First-principles data

| Crystal | Space group | Theory | ΔE_hull [meV atom⁻¹] | Crystal binding energy relative to isolated atoms [eV/atom] | Volumetric mass density [g cm⁻³] | E_form (SOC) [eV/atom] |
|---|---|---|---|---|---|---|
| Ba₈Bi₄OF₂ | I4/mmm | r2SCAN+rVV10 | 7 | 4.22 | 6.30 | -2.035 |
| Pb2In(PO4)(P2O7) | P21/c | DFT-r2SCAN | 0.0 | 5.10 | 5.71 | -2.151 |